- Hf3ZrS5Se3 (space group P3m1): PBEsol calculated ε(lowest unoccupied) − ε(highest occupied) 0.065 eV
- SrRbSb (space group P4/nmm, No. 129): HSE06 unit-cell parameter a 5.673 Å, c lattice constant 8.606 Å, theoretical density 3.536 g/cm^3, ⟨dNN⟩ 3.437 Å, mean nearest-neighbour distance of Rb 3.666 Å
- In5PAs4 (space group I4/mmm), (110) surface, 11.2 Å film: optPBE-vdW (remark: doubtful: it includes the strain energy of another functional's geometry) γ_surf 0.38 J/m²
- CdS(11-20) surface (space group R3m, No. 160), 6.2 Å slab: HSE06 calculated energy band gap 2.88 eV [experiment: bulk CdS (phase not stated): band gap 2.4 eV (bulk crystal)]
- SnCa2Te3 (space group P-3m1, No. 164): r²SCAN mean atomic volume 32.8 Å³ per atom
- AuWTa(1 0 0) surface (space group P4/nmm, No. 129), 6.6 Å slab: PBEsol γ_surf 2.74 J/m²
- SnZr2 (space group P63/mmc, No. 194): PET-OMat-S (machine-learned potential) (remark: without LO-TO splitting) maximum zone-center phonon frequency (no LO-TO splitting) 212 1/cm
- Sr3InAlSi2 (space group Imm2), (100) surface, 8.5 Å film: HSE06 D(E) averaged from about 0.2 eV below to about 0.2 eV above EF 0.285 states/eV per atom